{"compound": "MnFeCo3Ni3", "space_group": "Pmmm", "system": "Li on the Mn site (LiMn), 1-in-4 replacement", "method": "DFT-r2SCAN", "mean density of states in a window of roughly ±0.4 eV centred on E_F [states/eV per atom]": 0.714, "spin polarisation near the Fermi level [%]": -60.99, "net spin magnetic moment per cell [Bohr magnetons]": 52.23, "largest on-site spin moment [Bohr magnetons]": 3.524}
{"compound": "SrPdGe3", "space_group": "I4mm", "system": "Cu substituting for Pd, 1 in 5", "method": "HSE12s", "mean density of states in a window of roughly ±0.4 eV centred on E_F [states/eV per atom]": 0.275}
{"compound": "Sr2Au4Al3Ge", "space_group": "P-4m2", "method": "MGGAC", "mean density of states in a window of roughly ±0.4 eV centred on E_F [states/eV per atom]": 0.387}
{"compound": "Sc3Pd12Sb", "space_group": "P4/mmm", "system": "neutral C at an interstitial site (C_{i}), 32-atom supercell", "method": "DFT-r2SCAN", "mean density of states in a window of roughly ±0.4 eV centred on E_F [states/eV per atom]": 0.339}
{"compound": "Co4GaSe8", "space_group": "I-4m2", "system": "S on the Se site (SSe) (4-fold site), 1-in-16 replacement", "method": "DFT-r2SCAN", "mean density of states in a window of roughly ±0.4 eV centred on E_F [states/eV per atom]": 0.526}
{"compound": "Sc5Al3", "space_group": "C2/m", "system": "Ge substituting for Al (next to 12 Sc), 1 in 12", "method": "DFT-PBEsol", "remark": "doubtful: it relaxed to a cell whose proportions differ from the given one's by over 8%", "mean density of states in a window of roughly ±0.4 eV centred on E_F [states/eV per atom]": 1.045}
{"compound": "Co7B3", "space_group": "P63mc", "method": "r2SCAN+rVV10", "mean density of states in a window of roughly ±0.4 eV centred on E_F [states/eV per atom]": 0.653, "spin polarisation near the Fermi level [%]": -56.19, "largest on-site spin moment [Bohr magnetons]": 1.600}
{"compound": "CrB-type ZrSi", "system": "In on the Si site (InSi), 1-in-12 replacement", "method": "DFT-PBEsol", "mean density of states in a window of roughly ±0.4 eV centred on E_F [states/eV per atom]": 0.330}
{"compound": "SrCaGaSi", "space_group": "Amm2", "system": "W on the Ca site (WCa), 1-in-7 replacement", "method": "r2SCAN+SOC", "mean density of states in a window of roughly ±0.4 eV centred on E_F [states/eV per atom]": 0.474}
{"compound": "MoCuAl4", "space_group": "P4/mmm", "system": "W on the Mo site (WMo), 1-in-4 replacement", "method": "vdW-DF3-opt2", "mean density of states in a window of roughly ±0.4 eV centred on E_F [states/eV per atom]": 0.498}
{"compound": "Sn2Si4CGe5", "space_group": "R3", "method": "BEEF-vdW", "mean density of states in a window of roughly ±0.4 eV centred on E_F [states/eV per atom]": 0.132}
{"compound": "PtPd2Ni5", "space_group": "Pmm2", "system": "neutral Ni monovacancy (VNi) (site 5 of 5), 32-atom supercell", "method": "r2SCAN+rVV10", "remark": "doubtful: the cells may be in different spin or electronic states, so their differences needn't come from the stated change", "mean density of states in a window of roughly ±0.4 eV centred on E_F [states/eV per atom]": 1.054, "spin polarisation near the Fermi level [%]": -69.22, "net spin magnetic moment per cell [Bohr magnetons]": 20.33}
{"compound": "Cr3Si-type Nb3Rh", "system": "Au on the Rh site (AuRh), x_Au = 6.25%", "method": "HISS", "mean density of states in a window of roughly ±0.4 eV centred on E_F [states/eV per atom]": 0.565}
{"compound": "Sr2Ni4SnSb3", "space_group": "P-4m2", "method": "DFT (LDA)", "mean density of states in a window of roughly ±0.4 eV centred on E_F [states/eV per atom]": 0.600}
{"compound": "W2Ru3Co3", "space_group": "P-6m2", "system": "neutral Co vacancy, 24-atom cell", "method": "DFT-HSE06", "mean density of states in a window of roughly ±0.4 eV centred on E_F [states/eV per atom]": 0.489}
{"compound": "Sn5Ge7", "space_group": "P3", "system": "As on the Ge site (AsGe) (next to 1 Ge and 3 Sn), 1-in-21 replacement", "method": "DFT-PBEsol", "mean density of states in a window of roughly ±0.4 eV centred on E_F [states/eV per atom]": 0.204}
{"compound": "Sr2In7Ge", "space_group": "P-4m2", "system": "neutral In vacancy (site 3 of 5), 30-atom cell", "method": "DFT-PBEsol", "mean density of states in a window of roughly ±0.4 eV centred on E_F [states/eV per atom]": 0.403}
{"compound": "ZrTiPdIn", "space_group": "P4mm", "method": "DFT (LDA)", "mean density of states in a window of roughly ±0.4 eV centred on E_F [states/eV per atom]": 1.058}
{"compound": "La2MnZnN", "space_group": "P4/mmm", "system": "neutral La monovacancy (VLa), 30-atom supercell", "method": "OFR2", "mean density of states in a window of roughly ±0.4 eV centred on E_F [states/eV per atom]": 0.672, "net spin magnetic moment per cell [Bohr magnetons]": 0.000, "largest on-site spin moment [Bohr magnetons]": 3.212}
{"compound": "BaRh6Si4", "space_group": "P-6m2", "method": "r2SCAN+SOC", "mean density of states in a window of roughly ±0.4 eV centred on E_F [states/eV per atom]": 0.343}
{"compound": "YCoSi", "space_group": "P4/nmm", "system": "Hf substituting for Y, 1 in 8", "method": "DFT-HSE06", "mean density of states in a window of roughly ±0.4 eV centred on E_F [states/eV per atom]": 0.356}
{"compound": "Au3Ag7Zn", "space_group": "P3", "system": "Cu on the Au site (CuAu), 1-in-9 replacement", "method": "HISS", "remark": "doubtful", "mean density of states in a window of roughly ±0.4 eV centred on E_F [states/eV per atom]": 0.197}
{"compound": "Ti5NbAl6", "space_group": "Immm", "system": "neutral O at an interstitial site (O_{i}), 36-atom supercell", "method": "DFT-HSE06", "mean density of states in a window of roughly ±0.4 eV centred on E_F [states/eV per atom]": 0.504}
{"compound": "ScZr2Au6", "space_group": "C2/m", "system": "neutral Zr antisite on the Au site (ZrAu) (next to 5 Au, 1 Sc and 4 Zr), 27-atom supercell", "method": "DFT-r2SCAN", "mean density of states in a window of roughly ±0.4 eV centred on E_F [states/eV per atom]": 0.526}